NbW3 [Fm-3m], neutral Nb vacancy, 32-atom cell by r2SCAN -> average outward breathing displacement of the defect's nearest neighbours -0.052 Å, maximum host-atom displacement Δr_max 0.052 Å
Au12CuIn3 [P4/mmm], neutral Cu-on-In antisite (site 1 of 2), 32-atom cell by r2SCAN -> average outward breathing displacement of the defect's nearest neighbours -0.058 Å, maximum host-atom displacement Δr_max 0.091 Å
WTiC₂ (tungsten titanium carbide) [Pmm2], point defect V_W (q = 0), 32-atom supercell by r2SCAN -> average outward breathing displacement of the defect's nearest neighbours 0.168 Å, maximum host-atom displacement Δr_max 0.186 Å
B4PAsSb2 [I-42m], neutral Sb-on-P antisite, 40-atom cell by HSE06 -> average outward breathing displacement of the defect's nearest neighbours 0.226 Å, maximum host-atom displacement Δr_max 0.226 Å